Crystal; Space group; Functional; Result
BaLaCuSe2S; Cmcm; r2SCAN+rVV10; "magnitude of the La quadrupole coupling constant 19.8 MHz; highest La NQR frequency 4.04 MHz; electric field gradient Vzz at Cu -1.17 ×10²¹ V/m²; asymmetry parameter of the electric field gradient at Cu 0.24; magnitude of the Cu quadrupole coupling constant 6.23 MHz; highest Cu NQR frequency 3.15 MHz"
Ti4C2SbP; P-6m2, #187; r²SCAN; incompressibility 166 GPa
NpRb2CsO5; Immm, #71; r2SCAN shifted to the HSE06 gap; "long-wavelength refractive index 1.85; electronic contribution to the dielectric constant 3.43; refractive index n (λ = 589 nm) 1.91; Δn (long-wavelength limit) 0.031; birefringence Δn at 589 nm 0.015; Abbe number (νd) 21"
Bi6AuPd; R-3, #148; r2SCAN+rVV10; "dNN(Pd–Bi) 2.78 Å; dNN(Au–Bi) 2.89 Å"
OsPuMg2O8; Cmmm, #65; r²SCAN; heat of formation -2.3 eV/atom
Fe3V2Ti; P4/mmm, #123; r²SCAN; "unscreened Drude plasma frequency ħω_p 4.87 eV; lowest of the three principal unscreened plasma energies 4.71 eV; ħω of the lowest plasmon 15.78 eV; solar absorptance at zero transmittance 42 %; luminous transmittance of a 10 nm thick film 25 %; spectral width of the hyperbolic regime 0.00 eV"
IrVTi2; P4/mmm, #123; r²SCAN; "λ_dip (reflectance) 440 nm; R at the reflectance dip 48 %"
BaPdIn2Si; I4mm; r²SCAN; "ε″ (interband, 3 eV) 11; ε″ (interband, 5 eV) 5.7"
Cs2CrH4F10; P21/c; r2SCAN+U; "Cs 5p electron count per atom (filled states) 6.0; occupied Cs 5p band centre relative to the VBM -4.84 eV; Cr 3d electron count per atom (filled states) 3.7; occupied Cr 3d band centre relative to the VBM -3.16 eV; H 1s electron count per atom (filled states) 0.3; occupied H 1s band centre relative to the VBM -6.36 eV"
double perovskite YbSr2SbO6; -; r²SCAN; saturation magnetisation μ_0M_s 0.084 T
Ta4LaO12; Im-3m, #229; r²SCAN; "C11 475 GPa; C12 85.6 GPa; C44 81.9 GPa"
Pd6RuV2; C2/m, #12; r²SCAN; "magnitude of the Ru quadrupole coupling constant 50.4 MHz; highest Ru NQR frequency 15.1 MHz"
HfNd2Rb2S6; C2/m, #12; r2SCAN+rVV10 shifted to the HSE06 gap; "refractive index n for 589 nm light polarised normal to (001) 2.19; na(589 nm) 2.40; refractive index along the b axis at 589 nm 2.41"
InTl2SbBr6; R3, #146; r2SCAN+rVV10 shifted to the HSE06 gap; "n(E ⊥ c) at 589 nm 2.74; n (E ∥ c, λ = 589 nm) 2.65"
MnCa2SbO6; P2_1/m, #11; r2SCAN+U; "C11 240 GPa; C12 88.4 GPa; C13 105 GPa; C22 299 GPa; C23 101 GPa; C33 272 GPa"
SnThCs2Te4; P2/m, #10; r2SCAN+rVV10; "energy above hull (E_hull) 4 meV atom⁻¹; atomisation energy per atom 3.85 eV/atom; ρ_calc 5.67 g/cm^3; E_form (SOC) -1.169 eV/atom"